{"formula": "VMoSi3Ge", "sg": "Cm", "xc": "DFT (r2SCAN)", "shortest bond length from V to its first coordination sphere [Å]": 2.571, "distance from V to its farthest first-shell neighbor [Å]": 2.663}